DFT results

formula  space group  case  method  result  experiment
Al$_{2}$B$_{3}$N$_{4}$P  Imm2, no. 44  -  PBE+D3  m$_{h}$* (harmonic average over directions) 0.424 m_0  -
D023 MnPd$_{3}$  I4/mmm, no. 139  spins alternating (110) planes  PW91  largest on-site spin moment 3.966 μ_B  MnPd3 (long-period Cu3Au-type superlattice, I4/mmm): ordered moment = 4.1 μB (powder, for Mn, neutron diffraction)